DFT results

Calculations on trigonal RuHfCaO6 (No. 163) with r2SCAN meta-GGA yield a minimum ruthenium–oxygen bond distance d_min of 1.92 Å, a minimum hafnium–oxygen bond distance d_min of 2.07 Å and a minimum calcium–oxygen bond distance d_min of 2.37 Å. With r2SCAN meta-GGA, we obtain for Pd4Ag3Sn (I4/mmm) a minimum palladium–silver bond distance d_min of 2.75 Å and a minimum palladium–tin bond distance d_min of 2.75 Å. Calculations on rhombohedral Pu2BrCl4 (No. 166) with r2SCAN+rVV10 yield a minimum plutonium–chlorine bond distance d_min of 2.88 Å and a minimum plutonium–bromine bond distance d_min of 2.89 Å. With r2SCAN meta-GGA, we obtain for orthorhombic CuPd2P (No. 62) a minimum copper–phosphorus bond distance d_min of 2.32 Å and a minimum palladium–phosphorus bond distance d_min of 2.40 Å. With r2SCAN+rVV10, we obtain for orthorhombic CuNa2KBr4 (No. 63) a minimum copper–bromine bond distance d_min of 2.44 Å, a minimum sodium–bromine bond distance d_min of 2.88 Å and a minimum potassium–bromine bond distance d_min of 3.28 Å. With r2SCAN+rVV10, we obtain for Cs3VO3Se (P21/m) a minimum vanadium–oxygen bond distance d_min of 1.69 Å, a minimum vanadium–selenium bond distance d_min of 2.37 Å and a minimum cesium–oxygen bond distance d_min of 2.92 Å. Calculations on CaYCuSe3 (Cmcm) with r2SCAN meta-GGA yield a minimum copper–selenium bond distance d_min of 2.43 Å, a minimum yttrium–selenium bond distance d_min of 2.85 Å and a minimum calcium–selenium bond distance d_min of 2.99 Å. With r2SCAN meta-GGA, we obtain for rhombohedral CuNi16La2 (No. 160) a minimum nickel–copper bond distance d_min of 2.36 Å, a minimum Ni–Ni interatomic distance of 2.36 Å, a minimum lanthanum–nickel bond distance d_min of 2.94 Å and a minimum lanthanum–copper bond distance d_min of 2.97 Å. Calculations on orthorhombic Ga4Zn (No. 69) with r2SCAN meta-GGA yield a minimum Ga–Ga interatomic distance of 2.69 Å and a minimum Zn–Zn interatomic distance of 2.69 Å. With r2SCAN meta-GGA, we obtain for tetragonal InY2La (No. 123) a minimum yttrium–indium bond distance d_min of 3.26 Å and a minimum lanthanum–yttrium bond distance d_min of 3.67 Å. With r2SCAN meta-GGA, we obtain for rhombohedral Sn2AuP (No. 166) a minimum tin–phosphorus bond distance d_min of 2.77 Å and a minimum gold–tin bond distance d_min of 2.86 Å. With r2SCAN meta-GGA, we obtain for cubic Ni6Mg2N (No. 225) a minimum nickel–nitrogen bond distance d_min of 1.88 Å and a minimum magnesium–nickel bond distance d_min of 2.60 Å.